Simulation summary

double perovskite Ca₂FeMoO₆
functional: DFT (r2SCAN)
E_form: -2.6 eV atom⁻¹

monoclinic TlNiS in P2₁/c, monoclinic
functional: r2SCAN+rVV10
net magnetic moment μ: 0.0 μB per atom

monoclinic Sc₂ZrTe₄ in C2/m, monoclinic
functional: DFT (r2SCAN)
E_form: -1.3 eV atom⁻¹

Sr4Cu2O7 in C2/m
functional: DFT (r2SCAN)
B0: 78 GPa

monoclinic GdB₂O₄F in P2₁/c, monoclinic, (102) slab
functional: DFT (r2SCAN)
surface formation energy: 0.7 J m⁻²

tetragonal Pm₂Eu in I4/mmm, tetragonal
functional: DFT (r2SCAN)
B0: 26 GPa

LaSnO in P4/nmm, (102) surface
functional: DFT (r2SCAN)
r2SCAN E_ads(H₂, molecular): -0.09 eV

triclinic Al₂Te₄O₁₁ in P1, triclinic
functional: r2SCAN+D4
mass per unit volume: 4.46 g/cc
decomposition energy (negative if stable): 111 meV/atom

orthorhombic GeTe₂ (germanium ditelluride) in Fdd2, orthorhombic, against: water
functional: G0W0 from r2SCAN
bandgap calculated with G0W0: 1.47 eV
measured: GeTe2 (cubic): optical gap 0.7 eV (film, annealed at 200 °C, crystallised, some Te-Te bonds, Tauc plot)

triclinic Hg₃Cd₈MnTe₁₂ in P1, triclinic, (111) slab
functional: r2SCAN+rVV10
surface formation energy: 0.4 J m⁻²

tetragonal Pd₂Si (dipalladium silicide) in I4/mmm, tetragonal, (100) slab
functional: DFT (r2SCAN)
electron work function: 4.8 eV
measured: Pd2Si (P-62m): work function 5.1 eV (approximate mid-value of reported values)

MgAlH5 in C2221
functional: G0W0 from r2SCAN
bandgap calculated with G0W0: 5.74 eV

orthorhombic PmBi₂ in Pnma, orthorhombic
functional: DFT (r2SCAN)
mass per unit volume: 9.89 g/cc
decomposition energy (negative if stable): 66 meV/atom
DOS at EF: 0.68 per eV per atom

orthorhombic MgCoNi in Amm2, orthorhombic
functional: DFT (r2SCAN)
lowest energy change on exchanging the positions of two dissimilar atoms: 0.12 eV

tetragonal Ruddlesden-Popper Sr₃Hf₂O₇ in I4/mmm, tetragonal
functional: DFT (r2SCAN)
net magnetic moment μ: 0.0 μB per atom

monoclinic Mg₂HgTe₃ in Cc, monoclinic
functional: r2SCAN+rVV10
net magnetic moment μ: 0.0 μB per atom

hexagonal perovskite barium nickel trioxide
functional: DFT (r2SCAN)
E_form: -2.0 eV atom⁻¹

hexagonal Al₄GeC₄ in P6₃mc, hexagonal
functional: the study of doping limits (r2SCAN, against HSE06's band edges)
E_CBM − E_pin for n-type doping: 1.17 eV
p-type dopability limit above the valence band edge: 0.16 eV

Tb6HgSe4 in C2/m
functional: r2SCAN+rVV10
remark: 4f moments left out
net magnetic moment μ: 0.0 μB per atom

cubic SmCu₄Ag in F4̄3m, cubic
functional: DFT (r2SCAN)
E_form: -0.2 eV atom⁻¹

orthorhombic MgCd₂O₃ in Cmc2₁, orthorhombic
functional: hybrid DFT (HSE06)
computed energy band gap: 2.3 eV

trigonal SrFe₂O₆ in P3̄1m, trigonal
functional: DFT (r2SCAN)
B0: 115 GPa

monoclinic RbLiCdO₂ in C2/m, monoclinic
functional: hybrid DFT (HSE06)
computed Eg (direct): 2.86 eV
computed SOC-corrected band gap: 2.86 eV

MnNbCl6 in P-31c
functional: hybrid DFT (HSE06)
computed energy band gap: 1.5 eV